Computed values

At the transition-state theory on HSE06-D3(BJ)//r2SCAN+rVV10 level, tricarbonyl(trimethylenemethane)ruthenium adsorbed on amorphous SiO2 with 4.1 Si-CH3 per nm² (1.45 nm² cell) (remark: not checked against measurements; one patch of a glass that a learned potential made; the slab may have a lower form) shows an activation energy of non-dissociative desorption at 250 °C (Arrhenius) of 0.52 eV, a log10 of the molecular desorption rate constant in s⁻¹ at 150 °C of 10.6, a log10 of the molecular desorption rate constant in s⁻¹ at 250 °C of 11.8, a log10 of the molecular desorption rate constant in s⁻¹ at 350 °C of 12.6 and a log10 of the molecular desorption rate constant in s⁻¹ at 450 °C of 13.2.